Crystal	Symmetry	System	Theory	Remark	γ_surf [J/m^2]
Yb4Mg2Sb2S3	P-3m1	(01-12) surface	r2SCAN+rVV10	perhaps lowered by a distortion	0.72
orthorhombic Mo2P (111) surface	Pnma, No. 62	-	DFT (r2SCAN)	-	2.28
tetragonal Se2Si (101) surface	I-42d, No. 122	-	DFT (r2SCAN)	-	0.59
monoclinic OsRuTe4 (010) surface	P21/c, No. 14	-	r2SCAN+rVV10	-	1.23
trigonal Fe3Ti2Zn (10-10) surface	P-3m1, No. 164	-	DFT (r2SCAN)	-	2.15
gamma''-NbNi3 (110) surface	-	spin-restricted	DFT (r2SCAN)	-	2.76
triclinic FMo3O35Sc17Tc (101) surface	P1, No. 1	-	DFT (r2SCAN)	-	1.21
monoclinic AgCd7Mg8Te16 (110) surface	Pm, No. 6	-	DFT (r2SCAN)	-	0.29